{"formula": "hydroxyl-covered monoclinic HfO₂(1̄11) with OH densities of 2.3 nm⁻² (terminal) and 2.3 nm⁻² (bridging)", "case": "surface O atom (bonded to 3 Hf, and to Hf of the adsorbate; 1.5 Å below the adsorbate-free surface's top heavy atom) beside the adsorbed product of the step O-HfCl3* + H2O → O-HfCl2(OH)* + HCl (earlier: HfCl4 binds at O-H and loses Cl as HCl), coverage 0.76 per nm²", "xc": "r²SCAN on r²SCAN+rVV10 geometries", "remark": "the product may have lower forms", "O Bader charge (ground state) [e]": -1.34, "Bader charge of O with the core hole (hole charge included) [e]": -0.82}
{"formula": "beta-Si₃N₄", "case": "N vacancy, 2c (on the threefold axis) N site, charge +1", "xc": "r²SCAN", "remark": "a lower structure may have been missed; this charge state may not be the stable one", "d(vac–Si) for the 3 Si atoms closest to the vacancy [Å]": 1.74}
{"formula": "formation of cyclo[C(CH₃)CH₂CH₂CH₂CH₂]* and H* from cyclo[CH(CH₃)CH₂CH₂CH₂CH₂]* on the Ir(211) facet", "xc": "optB88-vdW//rev-vdW-DF2", "remark": "the same calculation in rev-vdW-DF2 missed its lab check", "Ea from the adsorbed reactant [eV]": 0.50, "transition-state energy referenced to the vapour-phase reactant [eV]": -0.45}
{"formula": "amorphous SiO₂ surface with an OH density of 4.1 nm⁻²", "case": "reaction [C2H3O2]* + Mo(cht)(CO)3 → [C2H3O2]Mo(cht)(CO)2* + CO (Mo(cht)(CO)3 = tricarbonyl(cycloheptatriene)molybdenum) at a full inhibitor layer of acetic acid (bound by AcOH + OH* → C2H3O2* + H2O; 3.4 per nm²), less one molecule per cell,, 1.45 nm² cell", "xc": "HSE06-D3(BJ)//r²SCAN+rVV10", "remark": "not checked against measurements; an unconfirmed saddle; one patch of a glass that a learned potential made; the slab has a lower form", "ΔE‡ relative to the separated reactants [eV]": 0.93, "ETS − EIS, with the adsorbed state as initial state (IS) [eV]": 1.79}
{"formula": "gas-phase dissociative ionization e⁻ + Te(vinyl)2 → Te(vinyl)⁺ + C2H3 + 2 e⁻", "xc": "r²SCAN-D4//ωB97X-D3(BJ)", "remark": "not checked against measurements", "0 K thermochemical threshold energy [eV]": 10.60}
{"formula": "bixbyite In2O3", "sg": "Ia-3", "case": "Ni on In's site, on the 8a site with 6 O neighbours at a mean 2.18 Å", "xc": "r²SCAN", "unpaired-spin count for q = +1": 0.0, "unpaired-spin count for q = 0": 1, "unpaired-spin count for q = -1": 2, "Ni site-projected magnetic moment inside the PAW augmentation sphere, defect charge 0 [μ_B]": 0.92, "Ni site-projected magnetic moment inside the PAW augmentation sphere, defect charge -1 [μ_B]": 1.67}
{"formula": "outward nitrogen transport at the (0001)-oriented ruthenium surface", "case": "the most weakly bound atom of an adsorbed layer of 10.5 N atoms/nm² (6 per cell), with the others left on the surface, from its most stable site up to 2.15 Å deep to that on the surface", "xc": "RPBE on rescaled rev-vdW-DF2 geometries", "remark": "not checked against measurements", "overall electronic energy barrier (w/o ZPVE) [eV]": 1.20}
{"formula": "a bilayer of WSSe (S-W-Se from the bottom) on MoSe2 in AbA CaC stacking", "case": "sites lettered from the bottom, anions in capitals, strained to a common lattice", "xc": "optB86b-vdW", "remark": "not checked against measurements; sensitive to the choice of valence shells", "relative stacking energy (AbA BcB set to zero) [meV per unit cell]": 5.71, "vertical distance between the nearest atomic planes of adjacent layers [Å]": 3.125}
{"formula": "hydroxylated (0001) surface of α-Al₂O₃ with a bridging OH density of 15.3 nm⁻²", "case": "reaction O-H* + O-Zr(NMe2)3* → (O)2Zr(NMe2)2* + HNMe2 (later ligand exchange; following O-H* + Zr(NMe2)4 → O-Zr(NMe2)3* + HNMe2; the grafted Zr is bonded to one O and two OH of the surface), 1.37 nm² cell", "xc": "r²SCAN+rVV10", "remark": "not checked against measurements", "energy of reaction to the separated products [eV]": 0.76, "reaction energy to the separated products at the best site found [eV]": 0.25, "ΔE(ads. products), pre-desorption reaction energy [eV]": -0.10, "energy cost of desorbing the gaseous product from the surface [eV]": 0.86}
{"formula": "V-doped 2H-WS₂ (P63/mmc) with 4.17% of W sites substituted (7.7×10²⁰ cm⁻³)", "case": "bulk layered crystal, periodic array of neutral dopants, at the undoped r2SCAN+rVV10 lattice, no spin-orbit coupling", "xc": "r²SCAN on r²SCAN+rVV10 geometries", "remark": "not checked against measurements", "free-hole count per dopant": 1}
{"formula": "gaseous Al(iPr)Cl", "case": "name: chloro(isopropyl)aluminium", "xc": "B2GP-PLYP-D3(BJ)//ωB97X-D3(BJ)", "remark": "not checked against measurements", "vertical ionization energy [eV]": 7.46, "electron affinity at the fixed neutral geometry [eV]": 1.10, "EA (adiabatic) [eV]": 1.49, "vertical detachment energy of the anion [eV]": 1.79}
{"formula": "single Nb atom on freestanding 1H-MoS₂ monolayer with one S vacancy in the top S layer", "case": "at the transition state for passing through", "xc": "r²SCAN+rVV10", "sheet distortion energy (E_dist) [eV]": 7.66}
{"formula": "aqueous [Zn(NH3)6]²⁺", "case": "octahedral, singlet", "xc": "B3LYP-D4/C-PCM with no outer waters", "Zn–N(NH3) distance [Å]": 2.219}
{"formula": "amorphous In-Ga-Zn oxide (In:Ga:Zn = 2:3:1)", "case": "Ga atom (neighbours O at 1.79, 1.87 and 1.87 Å; H at 1.60 Å; nearest metal In at 3.04 Å; 1.6 Å from the defect) at an O vacancy holding one H (charge +1; as H on metal; the missing O was bonded to 2 In and 1 Ga; nearest metals Ga at 1.7 Å, In at 2.1 Å, In at 3.3 Å, In at 3.5 Å and Ga at 3.6 Å)", "xc": "LAK ΔSCF on r²SCAN geometries", "remark": "not checked against measurements; a learned potential made the glass; without the cell's charged background, about 0.2 eV higher per unit of positive charge", "Ga 2p core-level shift (CLS) from the mean Ga binding energy in the pristine film [eV]": 0.16}
{"formula": "B₄C", "sg": "Cm, monoclinic", "case": "chlorine in an interstitial position (Clᵢ), with the pure elements as reservoirs", "xc": "HSE", "remark": "a lower state may be missing; not checked against measurements", "formation energy (EF = Eg/2) [eV]": 7.20, "preferred defect charge q with the electron chemical potential at mid-gap [e]": 1, "E_f(q = +1, EF = E_VBM) [eV]": 5.30}
{"formula": "gas-phase ion-pair formation e⁻ + nBuSH → CH2CH2SH⁻ (as loosely held pieces) + C2H5⁺ + e⁻", "case": "parent molecule: 1-butanethiol", "xc": "B2GP-PLYP-D3(BJ)//ωB97X-D3(BJ)", "remark": "not checked against measurements", "0 K thermochemical threshold energy [eV]": 9.68}